First-principles data

r²SCAN gives C substituting for B (next to 2 B) in Mo3NiB3 (space group Cmcm) (1 in 18) a unit-cell parameter a of 3.178 Å, a b-axis lattice constant of 8.409 Å, a length of lattice vector c of 10.70 Å, a mean dopant–neighbour distance over the 2 closest atoms of 1.825 Å and a volume change per atom of -0.273 %.